Q: What does r²SCAN + T-matrix and Boltzmann transport give for As on Ga's site in ZnInGaO4 (R3m) (ordered model, neutral, 1e20 defects/cm³) (remark: this method missed its lab check; the real, disordered material conducts heat much less well; rough, as an atom is too loosely held to be harmonic)?
A: The mean phonon-defect scattering rate from the mass change alone (1.5 THz) is 0.0032 ns⁻¹.

Q: What does r²SCAN + T-matrix and Boltzmann transport give for a sulfur substitutional on oxygen (SO) in corundum-type gallium(III) oxide (charge q = 0, n$_{def}$ = 1×10²⁰ cm⁻³) (remark: this method missed its lab check)?
A: The mean phonon-defect scattering rate from the mass change alone (1.5 THz) is 0.012 ns⁻¹, the mean phonon-defect scattering rate from the mass change alone (2 THz) is 0.037 ns⁻¹, the mean phonon-defect scattering rate from the mass change alone (3 THz) is 0.18 ns⁻¹, the mean phonon-defect scattering rate from the mass change alone (4 THz) is 0.49 ns⁻¹, the mean phonon-defect scattering rate from the mass change alone (6 THz) is 0.55 ns⁻¹ and the mean phonon-defect scattering rate from the mass change alone (8 THz) is 12 ns⁻¹.